Simulation summary

ωB97X-D3(BJ) predicts that the formation of [Cu(SiH2Cl)(acac)Cl] from [Cu(acac)] and SiH2Cl2 by gas-phase oxidative addition (acac: acetylacetonate) (remark: a species has a lower, rearranged form; a species is a high-lying triplet, not what would really form) has an internuclear distance R(Si-Cl) of the ruptured bond in the reaction product of 3.19 angstrom, a Mayer's bond order for the ruptured silicon-chlorine bond in the reaction product of 0.10, a r(Cu–Si) for the bond formed in the product of 2.63 angstrom, a Mayer bond index for the Cu-Si bond formed in the product of 0.34, a r(Cu–Cl) for the bond formed in the product of 2.15 angstrom and a Mayer bond index for the Cu-Cl bond formed in the product of 0.95.
ωB97X-D3(BJ) gives the activated complex through which CoCl2 and SiH2Cl2 exchange ligands in the gas phase to form CoHCl and SiHCl3 (quartet path) an interatomic distance R(Si-Cl) of the incipient bond of 2.34 angstrom and a Mayer bond index for the forming Si-Cl bond of 0.66.
ωB97X-D3(BJ) predicts that the reactant complex of the gas-phase reaction HfCp2Cl2 + Si(NH2)4 → Hf(NH2)Cp2Cl + SiCl(NH2)3 (singlet; second reactant: a molecular model of an amino group; surface modeled: silicon nitride) has a r(Si–Cl) for the bond made in the reaction of 3.86 angstrom and a MBO of the Si–Cl bond that forms in the reaction of 0.00.